{"formula": "otherwise clean GaP(110)", "case": "reaction CH3* + H* → CH4(g) (recombinative desorption) at two bonded surface atoms (Ga-CH3 and P-H), 1.25 nm² cell", "xc": "RPBE//r2SCAN+rVV10", "remark": "not checked against measurements", "energy of the separated products relative to the initial state [eV]": -0.38, "reaction energy excluding product desorption [eV]": -0.23, "ΔE for desorption of the volatile product [eV]": -0.15}
{"formula": "Al3O3N (amorphous)", "case": "reaction Al-N + HCl → Al-Cl + H-N of one molecule with one Al-N bond, scissile bond 1.87 Å, one site picked for a low-lying TS, Al reaction center bound to 2 O and 2 N, departing N bound to 4 Al at 82°, 110° and 156° from the scissile bond", "xc": "rev-vdW-DF2 on r2SCAN+rVV10 geometries", "remark": "the same calculation in r2SCAN+rVV10 missed its lab check on reaction energies; a learned potential made the glass; other bonds change too; the search is unsure in glasses with a metal; the molecule falls apart with no barrier", "product-state energy with the free molecule plus empty glass as the zero of energy (negative = more stable) [eV]": 0.40}
{"formula": "the reaction CHCHCCC* → CHCHC* + C2* on Al/Cu-terminated η2-CuAl(001) (axes b < c < a)", "xc": "optB88-vdW//rev-vdW-DF2", "remark": "not checked against measurements", "surface reaction energy ΔE, each adsorbate in its own cell [eV]": 0.93}
{"formula": "reaction CH2CH(O)CCH* + O* → CHCCH(CH)O* + OH* on the Ir(100) surface", "xc": "RPBE//rev-vdW-DF2", "remark": "not checked against measurements", "surface reaction energy ΔE, each adsorbate in its own cell [eV]": -0.19}
{"formula": "the reaction NH2* → NH* + H* on Al-terminated D023-ZrAl3(110)", "xc": "RPBE//rev-vdW-DF2", "remark": "not checked against measurements", "surface reaction energy ΔE, each adsorbate in its own cell [eV]": 0.36}
{"formula": "As2Se3 (amorphous)", "case": "reaction Se-Se + HCl → Se-Cl + H-Se of one molecule with one Se-Se bond, minimum encountered when sampling such bonds", "xc": "PBE0-D3(BJ) on r2SCAN+rVV10 geometries", "remark": "the same calculation in r2SCAN+rVV10 missed its lab check on reaction energies; a learned potential made the glass; includes a settling of the glass itself", "product-state energy with the free molecule plus empty glass as the zero of energy (negative = more stable) [eV]": 0.19}
{"formula": "amorphous Si2N2O", "case": "reaction Si-O + H2S → Si-SH + H-O of one molecule with one Si-O bond, at one 1.63 Å bond picked for a low transition state and for a low product, with the attacked Si bonded to 3 O and 1 N, and the leaving O to 2 Si at an angle of 120° to the bond", "xc": "PBE0-D3(BJ) on r2SCAN+rVV10 geometries", "remark": "the same calculation in r2SCAN+rVV10 missed its lab check on reaction energies; a learned potential made the glass; the attacked bond doesn't fully break", "product-state energy with the free molecule plus empty glass as the zero of energy (negative = more stable) [eV]": -0.24}
{"formula": "W(CH3)(CH)* dissociation into W(CH)* and CH3* on W(110)", "xc": "RPBE//rev-vdW-DF2", "remark": "this method puts whole depositions too far uphill", "surface reaction energy ΔE, each adsorbate in its own cell [eV]": 0.23}
{"formula": "a-Si3N4 with 4.3 NH2/nm² and 4.3 NH/nm²", "case": "etch step (*N)2SiF2 + HF(g) + HF(g) → (*N)SiF3 + *NH + HF(g) (HF breaking the Si-N back bond, with a second HF as the proton's relay; once the site has reacted with 1 HF), site: Si, initial bonds: F 1.59 Å, F 1.60 Å, N 1.71 Å, N 1.73 Å, bond broken: 1.71 Å, cell area: 1.16 nm²", "xc": "RPBE//r2SCAN+rVV10", "remark": "not checked against measurements; its edge-sharing tetrahedra may be unusually reactive; one patch of a glass that a learned potential made; one site of one small amorphous model; the surface is metastable, as it has a lower form", "E(separated products) − E(separated reactants) [eV]": -0.65, "energy of the adsorbed products relative to the separated reactants [eV]": -0.77}
{"formula": "the reaction Mo(PF3)* → Mo* + PF3* on Si-terminated Mo5Si3(110)", "xc": "rev-vdW-DF2", "remark": "this method puts whole depositions too far uphill; a ligand is bound by another atom than usual", "surface reaction energy ΔE, each adsorbate in its own cell [eV]": 0.34}
{"formula": "SiF2(ads) → SiF(ads) + F(ads) on clean Si-terminated ZrSi2(021), axes c < a < b", "xc": "r2SCAN+rVV10//rev-vdW-DF2", "remark": "not checked against measurements", "surface reaction energy ΔE, each adsorbate in its own cell [eV]": -0.24}
{"formula": "the reaction CH2CHCCH* → CHCHCCH* + H* on Mo/Si-terminated tetragonal MoSi2(110)", "xc": "optB88-vdW//rev-vdW-DF2", "remark": "not checked against measurements", "surface reaction energy ΔE, each adsorbate in its own cell [eV]": 0.17}